crystal; case; theory; remark; wave number (harmonic) [1/cm]
(101)-oriented alpha-cristobalite SiO2 with 4.9 Q3 Si-OH surface sites per nm²; "band of the rock of CH3 bonded to N (mixed with the antisymmetric deformation of CH3 bonded to N; the 2nd highest in wavenumber of 4 such; one mode per cell) at the reacting site after the step O-H* + SiMe2(NMe2)2 → O-SiMe(NMe2)2* + CH4, cell covering 1.6 square nanometres"; rev-vdW-DF2; "such values missed their lab check in r2SCAN+rVV10; the product may have lower forms"; 1252